When yttrium on a lattice site in Ru is calculated with PBEsol (remark: this method missed its lab check), the lowest principal value of the elastic dipole (positive if it expands the crystal) is 17.7 eV, the middle principal value of the elastic dipole (positive if it expands the crystal) is 17.7 eV and the highest principal value of the elastic dipole (positive if it expands the crystal) is 24.5 eV.
When an In atom (with a share of the trapped electrons; neighbours O at 2.09, 2.18, 2.25 and 2.35 Å; nearest metal In at 2.94 Å; 1.82 Å from the defect) at an O vacancy (charge 0; the missing O was bonded to 2 In and 1 Ga; nearest metals In at 1.6 Å, In at 1.8 Å, Ga at 2.8 Å, In at 3.2 Å and In at 3.9 Å) in amorphous In-Ga-Zn-O (In:Ga:Zn = 4:1:1) is calculated with r2SCAN (remark: such values missed their lab check, which had only other elements; a learned potential made the glass; includes a lasting rearrangement of the glass), the quadrupole coupling C_Q of ¹¹⁵In is -285 MHz and the field-gradient asymmetry η is 0.25.
We ran HSE06 on r²SCAN geometries on interstitial Na in amorphous La2O3 (+1 charge state, Fermi level at the middle of the gap, averaged over supercells using the most stable site in each) (remark: not checked against measurements; a learned potential made the glass; the glass settled further in some cells) and found that its solution energy (against a free Na atom) is -2.47 eV.
We ran HSE06 on interstitial F next to interstitial H in InGaZnO4 (P2/m) (with its cations ordered, net spin 1 μB at charge +1 and 0 μB at charge 0) (remark: the same atoms are lower as another defect; from an extrapolated curve; such barriers missed their lab check, and real ones can be far lower) and found that its Marcus capture barrier (electron capture at charge +1) is 0.25 eV, its classical capture barrier from the configuration-coordinate curves (hole capture at charge 0) is 0.08 eV and its Marcus capture barrier (hole capture at charge 0) is 0.10 eV.
When the reaction AlMe3 → AlMe2* + Me* (AlMe3 = trimethylaluminium) at a full inhibitor layer of butanethiol (bound by BuSH → C4H9S* + ½ H2; 6.1 per nm²), less one molecule per cell, on pristine Cu(111) (simulation cell cross-section 1.48 nm²) is calculated with r²SCAN+rVV10 (remark: not checked against measurements; from a constrained structure, not a true saddle; the top may be a constrained point on the way into the layer), the transition-state energy (relative to the separated reactants) is -0.15 eV, the activation barrier (from the adsorbed state) is 0.40 eV and the shift of the transition-state energy by the inhibitor (inhibited less uninhibited surface, each at its best site) is 0.77 eV.
We ran harmonic transition-state theory on RPBE//rev-vdW-DF2 on protonation of adsorbed acac by H2O* to form Hacac* and OH* on Pt(111) (Hacac: acetylacetone (enol), acac: acetylacetonate) and found that its log10 of the forward rate constant in s⁻¹ (200 °C, per site at unit coverages) is 5.5, its log10 of the forward rate constant in s⁻¹ (300 °C, per site at unit coverages) is 6.5 and its log10 of the forward rate constant in s⁻¹ (400 °C, per site at unit coverages) is 7.2.
When GaN in the flat-layer P6_3/mmc-type hexagonal structure (planarity imposed), with Mg on 25% and Nb on 12.5% of cation sites (σ = 0, single SQS configuration, Ga30Mg12Nb6N48) is calculated with HSE06 on r²SCAN+rVV10 geometries (remark: this method missed its lab check), the calculated band gap (counting any defect levels) is 1.96 eV.
When the band of the antisymmetric Hf-O stretch of O bonded to three Hf (mixed with the skeletal bend at Hf bonded to seven O; one mode per cell) at the reacting site after the step HfCl4 → HfCl3* + Cl* on pristine m-HfO2(-111) surface (supercell cross-section 1.3 nm²) is calculated with rev-vdW-DF2 (remark: such values missed their lab check in r2SCAN+rVV10; the product may have lower forms), the harmonic wavenumber is 678 cm-1.
When interstitial iron in Si (energetically preferred configuration in each charge state) is calculated with HSE06, the change in formation energy at a hydrostatic volume change of -1.5% (charge 0) is 11 meV, the change in formation energy at a hydrostatic volume change of +1.5% (charge 0) is -10 meV, the change in formation energy at -2% biaxial strain in the (001) plane in the most favourable orientation (charge 0) is 17 meV, the change in formation energy at +2% biaxial strain in the (001) plane in the most favourable orientation (charge 0) is -20 meV, the change in formation energy at -1% strain under uniaxial stress along [110] in the most favourable orientation (charge 0) is 4 meV and the change in formation energy at +1% strain under uniaxial stress along [110] in the most favourable orientation (charge 0) is -5 meV.
We ran PBE0-D3(BJ)//ωB97X-D3(BJ) on gaseous VCp (name: (cyclopentadienyl)vanadium) (remark: the triplet is spin-contaminated, so the true gap may differ much) and found that its electronic energy of the triplet relative to the quintet is 0.44 eV.
When the reaction cyclo[CCCH2CH2CCCH2CH]* → cyclo[CCCH2CHCCCHCH2]* + H* on Rh(211) is calculated with harmonic transition-state theory on r²SCAN+rVV10//rev-vdW-DF2 (remark: the same calculation in rev-vdW-DF2 missed its lab check on barriers; the slab's lower magnetic state isn't used), the log10 of the forward rate constant in s⁻¹ (200 °C) is 7.0, the log10 of the forward rate constant in s⁻¹ (300 °C) is 8.0, the log10 of the forward rate constant in s⁻¹ (400 °C) is 8.8 and the log10 of the backward rate constant in s⁻¹ (300 °C, per site at unit coverages) is 5.8.
When the sublimation 1/2 In2(C7H8NO)2(Me)4(s) → InC9H14NO(g) (C7H8NO has SMILES CC([O-])c1ccccn1) (molecular crystal, sp. gr. P2/c, Z(primitive) = 2, assumed isotypic with the Ga analogue) is calculated with rev-vdW-DF2 (remark: this method missed its lab check on differences between like compounds; this functional's sublimation energies depend on the pseudopotentials), the static sublimation energy (no vibrations) is 143.4 kJ/mol and the sublimation enthalpy at 298 K (estimated as the static energy minus 2RT) is 138.5 kJ/mol.